Simulation summary

[PET-MAD-S 1.6 (machine-learned potential)] ScSn3 (space group P63/mmc, no. 194): formation enthalpy = -0.2 eV per atom
[HISS] La2Pt4Ga3Si (space group P-4m2, no. 115): density of electronic states g(E) within roughly 0.4 eV on either side of the Fermi level = 0.433 states/eV per atom
[optB86b-vdW] Mg6ZrO8 (space group Fm-3m, no. 225), P_O defect (5-fold site), on 1 of 32 sublattice sites: total magnetic moment per cell = 0.999 μB, highest spin moment of any atom = 0.342 μB
[hybrid DFT (HSE06)] NbIrCuAl (space group F-43m, no. 216): calculated minimum vertical band gap = 1.497 eV
[hybrid DFT (HSE06)] InAu2Sb (11-20) surface (space group P-6m2, no. 187), film thickness 8.6 Å (remark: doubtful): density of electronic states g(E) within roughly 0.2 eV on either side of the Fermi level = 0.365 states/eV per atom
[DFT-PBEsol] Cd2Au2InSn (space group P-4m2, no. 115) (remark: doubtful): ΔH_mix relative to CdAuSn (F-43m) and CdAuIn (F-43m) = 2.664 meV atom⁻¹
[mBEEF] In2GaAs3 (space group P21, no. 4), neutral Ga_In defect (site 1 of 2), 24 atoms per supercell, pure elements as reference (remark: doubtful: it includes the strain energy of another functional's geometry): energy of formation = 0.0 eV
[DFT-PBEsol] Ba4SbBiO (100) surface (space group I4mm, no. 107), film thickness 10.4 Å: specific surface energy = 0.5 J/m2
[SevenNet-0 (machine-learned potential)] SrPb3O4 (space group Pm-3m, no. 221): bulk modulus K = 78 GPa
[r2SCAN+D3(BJ)-ATM+SOC] Hf2TiPt9 (space group P4/mmm, no. 123), neutral V_Hf defect, 48 atoms per supercell, pure elements as reference (remark: doubtful: it includes the strain energy of another functional's geometry): energy of formation = 4.1 eV
[PET-OMAD-S (machine-learned potential)] Zr2N2O (space group C2/m), (010) surface, 4.3 Å film: specific surface energy = 1.1 J/m2
[DFT (r2SCAN)] Pt3In2 (space group P63/mmc) (remark: doubtful): density of electronic states g(E) within roughly 0.4 eV on either side of the Fermi level = 0.206 states/eV per atom
[DFT-PBEsol] Sr3InO (space group Pm-3m, no. 221): bulk modulus K = 43 GPa
[hybrid DFT (HSE06)] CsNa2TaSeS3 (space group Cm, no. 8): calculated E_gap = 3.3 eV
[hybrid DFT (HSE06)] Sc5Ru4Au (space group P4/mmm), (110) surface, 9.1 Å film: work function Φ = 4.0 eV
[hybrid DFT (HSE06)] Cs2MgCl4 (space group I4/mmm), (100) surface, 10.1 Å film: electron affinity = 1.2 eV
[r2SCANh] CdGa2SnAs4 (space group I-42m, no. 121): calculated largest spacing between adjacent energy levels near the Fermi level = 0.733 eV, calculated gap between the highest occupied and lowest unoccupied levels = 0.733 eV
[hybrid DFT (HSE06)] Ba4AgIn (101) surface (space group P4/mmm, no. 123), film thickness 15.9 Å: calculated E_gap = 0.0 eV
[PET-OMat-S (machine-learned potential)] ZrTi3Ni4In2Sb2 (space group C2, no. 5): S-wave velocity of the polycrystalline material = 2.958 km s⁻¹, elastic Debye temperature θD = 373.6 K
[DFT (LDA)] Ba2GeNAs (010) surface (space group P21/m, no. 11), film thickness 10.4 Å: electron affinity = 2.6 eV
[DFT (r2SCAN)] RhCo5Ni4 (space group P1): density of electronic states g(E) within roughly 0.4 eV on either side of the Fermi level = 0.972 states/eV per atom, spin polarization around the Fermi energy = -70.08 %, highest spin moment of any atom = 2.009 μB
[PBEsol+DMFT] TiNiCuAl (space group F-43m, no. 216): maximum PM-phase persistent d-shell moment = 0.110 μB, largest instantaneous d-shell moment m_inst = 1.637 μB, quasi-particle mass in units of the bare band mass = 1.201
[PET-MAD-S 1.6 (machine-learned potential)] Al5PSb2As2 (space group Cm, no. 8): formation enthalpy = -0.5 eV per atom
[DFT-PBEsol] U2RuGa8 (space group P4/mmm, no. 123), In_Ga defect (site 2 of 3), x_In = 12.5% (remark: not the ground state): unit-cell edge length a = 4.337 Å, c = 10.80 Å, average distance from the impurity site to the 12 nearest atoms = 3.024 Å, per-atom volume change ΔV/V0 = 3.475 %